gaseous ZnMeBr, name: bromo(methyl)zinc by ωB97M-V//ωB97X-D3(BJ) -> ΔE_relax (cation, neutral geometry → cation geometry) -0.28 eV
gaseous BCl2(NH2), name: aminodichloroborane by ωB97M-V//ωB97X-D3(BJ) -> ΔE_relax (cation, neutral geometry → cation geometry) -0.33 eV
gaseous SiMe3Br, name: bromotrimethylsilane by ωB97M-V//ωB97X-D3(BJ) -> ΔE_relax (cation, neutral geometry → cation geometry) -0.36 eV
gaseous Zn(NCO)2, name: bis(isocyanato)zinc by ωB97M-V//ωB97X-D3(BJ) -> ΔE_relax (cation, neutral geometry → cation geometry) -0.07 eV, ΔE_relax (anion, neutral geometry → anion geometry) -1.14 eV
gaseous SbS2, name: antimony disulfide by ωB97M-V//ωB97X-D3(BJ) (remark: spin-contaminated) -> ΔE_relax (cation, neutral geometry → rearranged cation geometry) -1.85 eV
gaseous V(OiPr), name: isopropoxovanadium by ωB97M-V//ωB97X-D3(BJ) -> ΔE_relax (cation, neutral geometry → cation geometry) -0.21 eV, ΔE_relax (anion, neutral geometry → anion geometry) -0.09 eV
gaseous GaOBr, name: bromooxogallium by ωB97M-V//ωB97X-D3(BJ) -> ΔE_relax (cation, neutral geometry → cation geometry) -0.24 eV, ΔE_relax (anion, neutral geometry → anion geometry) -1.02 eV
gaseous Nb(SH)5, name: pentakis(sulfanyl)niobium by ωB97M-V//ωB97X-D3(BJ) -> ΔE_relax (cation, neutral geometry → rearranged cation geometry) -0.95 eV, ΔE_relax (anion, neutral geometry → anion geometry) -0.77 eV
gaseous Ge(vinyl)3, name: trivinylgermanium by ωB97M-V//ωB97X-D3(BJ) -> ΔE_relax (cation, neutral geometry → cation geometry) -0.80 eV, ΔE_relax (anion, neutral geometry → anion geometry) -0.68 eV
gaseous AlMe(NMe2)2, name: bis(dimethylamido)(methyl)aluminium by ωB97M-V//ωB97X-D3(BJ) -> ΔE_relax (cation, neutral geometry → cation geometry) -0.30 eV
gaseous BiBr2, name: bismuth dibromide by ωB97M-V//ωB97X-D3(BJ) -> ΔE_relax (cation, neutral geometry → cation geometry) -0.09 eV, ΔE_relax (anion, neutral geometry → anion geometry) -0.37 eV
gaseous AlF(OH)2, name: fluorodihydroxoaluminium by ωB97M-V//ωB97X-D3(BJ) -> ΔE_relax (cation, neutral geometry → cation geometry) -0.79 eV
gaseous Hf(OMe)3(SMe), name: (methanethiolato)trimethoxohafnium by ωB97M-V//ωB97X-D3(BJ) -> ΔE_relax (cation, neutral geometry → cation geometry) -0.47 eV
gaseous SiF3(OSiMe3), name: trifluoro(trimethylsiloxy)silane by ωB97M-V//ωB97X-D3(BJ) -> ΔE_relax (cation, neutral geometry → cation geometry) -1.02 eV
gaseous Ru(EtCp)(dmpd), name: (2,4-dimethylpentadienyl)(ethylcyclopentadienyl)ruthenium (DER) by ωB97M-V//ωB97X-D3(BJ) -> ΔE_relax (cation, neutral geometry → cation geometry) -0.45 eV
gaseous InH3(NHMe2), name: (dimethylamine)trihydridoindium by ωB97M-V//ωB97X-D3(BJ) -> energy change on geometry relaxation after vertical ionization of the neutral (cation breaks into loosely associated fragments) -2.24 eV
gaseous Ni(CO)2(CNMe), name: dicarbonyl(methyl isocyanide)nickel by ωB97M-V//ωB97X-D3(BJ) -> ΔE_relax (cation, neutral geometry → cation geometry) -0.61 eV, ΔE_relax (anion, neutral geometry → anion geometry) -0.34 eV
gaseous LaCl3, name: lanthanum trichloride by ωB97M-V//ωB97X-D3(BJ) -> ΔE_relax (cation, neutral geometry → cation geometry) -1.19 eV, ΔE_relax (anion, neutral geometry → anion geometry) -0.10 eV
gaseous Ni(C2H4)(CO)2, name: dicarbonyl(ethylene)nickel by ωB97M-V//ωB97X-D3(BJ) -> ΔE_relax (cation, neutral geometry → cation geometry) -0.48 eV, ΔE_relax (anion, neutral geometry → anion geometry) -0.11 eV
gaseous Mn(allyl), name: (allyl)manganese by ωB97M-V//ωB97X-D3(BJ) -> ΔE_relax (cation, neutral geometry → cation geometry) -0.20 eV, ΔE_relax (anion, neutral geometry → anion geometry) -0.07 eV
gaseous Si(SiH3)F, name: fluoro(silyl)silicon by ωB97M-V//ωB97X-D3(BJ) -> ΔE_relax (cation, neutral geometry → cation geometry) -0.39 eV, ΔE_relax (anion, neutral geometry → anion geometry) -0.16 eV
gaseous Sn(SiMe3)Cl3, name: trichloro(trimethylsilyl)tin by ωB97M-V//ωB97X-D3(BJ) -> ΔE_relax (cation, neutral geometry → cation geometry) -0.73 eV
gaseous MoO2(acac)2, name: bis(acetylacetonato)dioxomolybdenum by ωB97M-V//ωB97X-D3(BJ) -> ΔE_relax (cation, neutral geometry → cation geometry) -0.65 eV, ΔE_relax (anion, neutral geometry → anion geometry) -0.69 eV
gaseous PdF4, name: palladium tetrafluoride by ωB97M-V//ωB97X-D3(BJ) (remark: a ground state's spin is unsure) -> energy change on geometry relaxation after vertical ionization of the neutral (cation breaks into loosely associated fragments) -0.40 eV